Computed values

amorphous InGaO_x (In/Ga = 1/1), In atom (bonded to 6 O; to 7 O without the defect; 3.28 Å from the defect) at interstitial H (charge -1; as a hydroxyl; nearest metals Ga at 2.4 Å, Ga at 2.5 Å, In at 2.7 Å, In at 2.7 Å and Ga at 2.7 Å) / HSE06 on r2SCAN geometries (remark: such values missed their lab check, which had only other elements; a learned potential made the glass; metals trap two of the electrons, and in HSE06 such forms are almost never as stable as charge +1; includes a lasting rearrangement of the glass) / ¹¹⁵In nuclear quadrupole coupling constant (C_Q) -174 MHz
In-Ga-Zn oxide (amorphous, 2:1:1 metal atomic ratio), In atom (bonded to 5 O and 1 H; to 6 O without the defect; 2.02 Å from the defect) at an O vacancy holding two H (charge 0; as two H on metals; the missing O was bonded to 2 In and 2 Zn; nearest metals Zn at 2.0 Å, In at 2.1 Å, In at 2.2 Å, Zn at 2.5 Å and Zn at 3.4 Å) / HSE06 on r2SCAN geometries (remark: such values missed their lab check, which had only other elements; a learned potential made the glass) / ¹¹⁵In nuclear quadrupole coupling constant (C_Q) -114 MHz
amorphous InGaO_x (In/Ga = 3/1), In atom (bonded to 6 O; 3.21 Å from the defect) at interstitial H (charge +1; as a hydroxyl; nearest metals In at 2.6 Å, In at 2.6 Å, Ga at 2.8 Å, In at 2.8 Å and In at 3.2 Å) / r²SCAN (remark: such values missed their lab check, which had only other elements; a learned potential made the glass; includes a lasting rearrangement of the glass; the sign means little, as η is near 1) / ¹¹⁵In nuclear quadrupole coupling constant (C_Q) 147 MHz / EFG asymmetry parameter η 0.93
amorphous In-Ga-Zn oxide (In:Ga:Zn = 10:1:1), In atom (bonded to 5 O; to 6 O without the defect; 2.30 Å from the defect) at an O vacancy (charge 0; the missing O was bonded to 4 In; nearest metals In at 1.9 Å, In at 2.1 Å, In at 2.3 Å, In at 2.3 Å and In at 3.4 Å) / LAK on r2SCAN geometries (remark: such values missed their lab check, which had only other elements; a learned potential made the glass) / ¹¹⁵In nuclear quadrupole coupling constant (C_Q) 275 MHz
amorphous InZnO_x (In/Zn = 2/1), In atom (bonded to 6 O; 2.82 Å from the defect) at interstitial H (charge -1; as a hydroxyl; nearest metals Zn at 2.6 Å, In at 2.7 Å, In at 2.8 Å, Zn at 2.9 Å and In at 3.1 Å) / r²SCAN (remark: such values missed their lab check, which had only other elements; a learned potential made the glass; it may ionize in a larger cell; metals trap two of the electrons, and in HSE06 such forms are almost never as stable as charge +1; the sign means little, as η is near 1) / ¹¹⁵In nuclear quadrupole coupling constant (C_Q) 184 MHz / EFG asymmetry parameter η 0.98
amorphous InGaZnO4 of low density (5.53 g/cm³), In atom (bonded to 6 O at 2.11 to 2.32 Å), defect-free, quenched sample 1 / r2SCAN with semicore states (remark: such values missed their lab check, which had only other elements; a learned potential made the glass) / ¹¹⁵In nuclear quadrupole coupling constant (C_Q) -179 MHz
In-Ga-Zn oxide (amorphous, 5:1:3 metal atomic ratio), In atom (with a share of the trapped electrons; neighbours O at 2.26, 2.32, 2.47 and 2.51 Å; nearest metal Ga at 3.12 Å; 3.08 Å from the defect) at interstitial H (charge -1; as a hydroxyl; nearest metals Zn at 2.4 Å, In at 2.5 Å, In at 2.6 Å, In at 2.9 Å and In at 3.1 Å) / HSE06 on r2SCAN geometries (remark: such values missed their lab check, which had only other elements; a learned potential made the glass; it may ionize in a larger cell; metals trap two of the electrons, and in HSE06 such forms are almost never as stable as charge +1; includes a lasting rearrangement of the glass) / ¹¹⁵In nuclear quadrupole coupling constant (C_Q) -217 MHz / EFG asymmetry parameter η 0.43
In-Ga-Zn oxide (amorphous, 3:2:1 metal atomic ratio), In atom (bonded to 6 O; 3.79 Å from the defect) at an O vacancy holding one H (charge -1; as H on metal; the missing O was bonded to 2 In and 2 Ga; nearest metals In at 2.0 Å, In at 2.3 Å, Ga at 2.3 Å, Ga at 2.3 Å and In at 2.9 Å) / r²SCAN (remark: such values missed their lab check, which had only other elements; a learned potential made the glass; it may ionize in a larger cell; metals trap two of the electrons, and in HSE06 such forms are almost never as stable as charge +1) / ¹¹⁵In nuclear quadrupole coupling constant (C_Q) 215 MHz / EFG asymmetry parameter η 0.54
amorphous In2O3, In atom (bonded to 6 O; 3.29 Å from the defect) at an O vacancy holding one H (charge +1; as H on metal; the missing O was bonded to 3 In; nearest metals In at 2.3 Å, In at 2.7 Å, In at 2.8 Å, In at 2.8 Å and In at 3.6 Å) / LAK on r2SCAN geometries (remark: such values missed their lab check, which had only other elements; a learned potential made the glass; the sign means little, as η is near 1) / ¹¹⁵In nuclear quadrupole coupling constant (C_Q) -123 MHz
In-Ga-Zn oxide (amorphous, 4:1:1 metal atomic ratio), In atom (bonded to 6 O at 2.11 to 2.47 Å), pristine, quenched model 1 / r2SCAN with semicore states (remark: such values missed their lab check, which had only other elements; a learned potential made the glass) / ¹¹⁵In nuclear quadrupole coupling constant (C_Q) -198 MHz
In-Ga-Zn oxide (amorphous, 1:3:6 metal atomic ratio), In atom (with a share of the trapped electrons; neighbours O at 2.17, 2.17, 2.18 and 2.35 Å; nearest metal Zn at 2.91 Å; 5.68 Å from the defect) at interstitial H (charge -1; as a hydroxyl; nearest metals Ga at 2.3 Å, Zn at 2.4 Å, Zn at 2.7 Å, Zn at 2.8 Å and In at 3.0 Å) / LAK on r2SCAN geometries (remark: such values missed their lab check, which had only other elements; a learned potential made the glass; metals trap two of the electrons, and in HSE06 such forms are almost never as stable as charge +1; the sign means little, as η is near 1) / ¹¹⁵In nuclear quadrupole coupling constant (C_Q) -187 MHz / EFG asymmetry parameter η 0.93
amorphous InGaO_x (In/Ga = 2/1), In atom (bonded to 5 O; to 6 O without the defect; 3.17 Å from the defect) at interstitial H (charge -1; as a hydroxyl; nearest metals In at 2.5 Å, Ga at 2.5 Å, In at 2.6 Å, In at 2.6 Å and In at 2.9 Å) / LAK on r2SCAN geometries (remark: such values missed their lab check, which had only other elements; a learned potential made the glass; it may ionize in a larger cell; metals trap two of the electrons, and in HSE06 such forms are almost never as stable as charge +1; includes a lasting rearrangement of the glass) / ¹¹⁵In nuclear quadrupole coupling constant (C_Q) 195 MHz
In-Ga-Zn oxide (amorphous, 1:3:2 metal atomic ratio), In atom (bonded to 5 O; to 6 O without the defect; 2.44 Å from the defect) at an O vacancy holding one H (charge -1; as H on metal; the missing O was bonded to 1 In, 1 Ga and 1 Zn; nearest metals Zn at 1.5 Å, Ga at 1.6 Å, In at 2.4 Å, Ga at 3.1 Å and Zn at 3.3 Å) / LAK on r2SCAN geometries (remark: such values missed their lab check, which had only other elements; a learned potential made the glass; the structure isn't a minimum in HSE06; metals trap two of the electrons, and in HSE06 such forms are almost never as stable as charge +1) / ¹¹⁵In nuclear quadrupole coupling constant (C_Q) -202 MHz
In-Ga-Zn oxide (amorphous, 1:1:4 metal atomic ratio), In atom (bonded to 6 O; 2.57 Å from the defect) at interstitial H (charge -1; as a hydroxyl; nearest metals In at 2.4 Å, Zn at 2.5 Å, In at 2.6 Å, Zn at 2.6 Å and Ga at 3.5 Å) / HSE06 on r2SCAN geometries (remark: such values missed their lab check, which had only other elements; a learned potential made the glass; it may ionize in a larger cell; metals trap two of the electrons, and in HSE06 such forms are almost never as stable as charge +1) / ¹¹⁵In nuclear quadrupole coupling constant (C_Q) 265 MHz
In-Ga-Zn oxide (amorphous, 3:1:1 metal atomic ratio), In atom (bonded to 6 O at 2.10 to 2.61 Å), pristine, quenched model 3 / HSE06 on r2SCAN geometries (remark: such values missed their lab check, which had only other elements; a learned potential made the glass; the sign means little, as η is near 1) / ¹¹⁵In nuclear quadrupole coupling constant (C_Q) 151 MHz
amorphous In-Ga-Zn oxide (In:Ga:Zn = 3:1:2), In atom (bonded to 5 O; 3.81 Å from the defect) at interstitial H (charge -1; as H on metal; nearest metals In at 1.7 Å, Ga at 1.9 Å, Zn at 2.9 Å, Ga at 3.0 Å and Ga at 3.2 Å) / LAK on r2SCAN geometries (remark: such values missed their lab check, which had only other elements; a learned potential made the glass; usually not the lowest form at this charge) / ¹¹⁵In nuclear quadrupole coupling constant (C_Q) -134 MHz
In-Ga-Zn oxide (amorphous, 4:2:3 metal atomic ratio), In atom (bonded to 7 O; to 6 O without the defect; 3.31 Å from the defect) at interstitial H (charge -1; as a hydroxyl; nearest metals Ga at 2.4 Å, Zn at 2.5 Å, Ga at 2.8 Å, Ga at 2.9 Å and In at 3.0 Å) / HSE06 on r2SCAN geometries (remark: such values missed their lab check, which had only other elements; a learned potential made the glass; it may ionize in a larger cell; metals trap two of the electrons, and in HSE06 such forms are almost never as stable as charge +1; includes a lasting rearrangement of the glass) / ¹¹⁵In nuclear quadrupole coupling constant (C_Q) -236 MHz
In-Ga-Zn oxide (amorphous, 2:1:2 metal atomic ratio), In atom (bonded to 5 O; to 6 O without the defect; 2.66 Å from the defect) at an O vacancy (charge 0; the missing O was bonded to 1 In and 2 Ga; nearest metals Ga at 1.6 Å, Ga at 1.6 Å, In at 2.7 Å, Ga at 3.2 Å and Zn at 3.3 Å) / LAK on r2SCAN geometries (remark: such values missed their lab check, which had only other elements; a learned potential made the glass) / ¹¹⁵In nuclear quadrupole coupling constant (C_Q) 280 MHz
amorphous InZnO_x (In/Zn = 1/1), In atom (bonded to 6 O; 2.69 Å from the defect) at interstitial H (charge -1; as H on metal; nearest metals In at 1.7 Å, In at 1.9 Å, In at 2.7 Å, In at 2.8 Å and In at 3.4 Å) / LAK on r2SCAN geometries (remark: such values missed their lab check, which had only other elements; a learned potential made the glass; usually not the lowest form at this charge) / ¹¹⁵In nuclear quadrupole coupling constant (C_Q) -148 MHz
amorphous InZnO_x (In/Zn = 1/5), In atom (bonded to 5 O; 3.55 Å from the defect) at an O vacancy holding two H (charge 0; as two H on metals; the missing O was bonded to 3 In; nearest metals In at 2.0 Å, In at 2.3 Å, In at 2.8 Å, Zn at 3.5 Å and Zn at 3.6 Å) / LAK on r2SCAN geometries (remark: such values missed their lab check, which had only other elements; a learned potential made the glass) / ¹¹⁵In nuclear quadrupole coupling constant (C_Q) 230 MHz
In-Ga-Zn oxide (amorphous, 2:2:1 metal atomic ratio), In atom (bonded to 5 O at 2.05 to 2.37 Å), pristine, quenched model 2 / HSE06 on r2SCAN geometries (remark: such values missed their lab check, which had only other elements; a learned potential made the glass) / ¹¹⁵In nuclear quadrupole coupling constant (C_Q) 298 MHz
amorphous In-Zn oxide (In:Zn = 5:1), In atom (bonded to 6 O; 3.93 Å from the defect) at an O vacancy holding one H (charge +1; as H on metal; the missing O was bonded to 3 In; nearest metals In at 2.1 Å, In at 2.3 Å, In at 2.5 Å, In at 3.1 Å and In at 3.2 Å) / HSE06 on r2SCAN geometries (remark: such values missed their lab check, which had only other elements; a learned potential made the glass) / ¹¹⁵In nuclear quadrupole coupling constant (C_Q) 100 MHz
amorphous InZnO_x (In/Zn = 1/2), In atom (bonded to 6 O; 2.98 Å from the defect) at interstitial H (charge -1; as a hydroxyl; nearest metals In at 2.6 Å, Zn at 2.7 Å, In at 2.8 Å, Zn at 2.8 Å and Zn at 2.9 Å) / HSE06 on r2SCAN geometries (remark: such values missed their lab check, which had only other elements; a learned potential made the glass; metals trap two of the electrons, and in HSE06 such forms are almost never as stable as charge +1; includes a lasting rearrangement of the glass) / ¹¹⁵In nuclear quadrupole coupling constant (C_Q) -293 MHz
amorphous In-Ga-Zn oxide (In:Ga:Zn = 2:3:1), In atom (bonded to 6 O; to 5 O without the defect; 3.56 Å from the defect) at an O vacancy holding one H (charge -1; as H on metal; the missing O was bonded to 2 In, 1 Ga and 1 Zn; nearest metals In at 1.5 Å, In at 1.8 Å, In at 2.6 Å, In at 2.8 Å and Ga at 3.4 Å) / r²SCAN (remark: such values missed their lab check, which had only other elements; a learned potential made the glass; metals trap two of the electrons, and in HSE06 such forms are almost never as stable as charge +1) / ¹¹⁵In nuclear quadrupole coupling constant (C_Q) 170 MHz / EFG asymmetry parameter η 0.65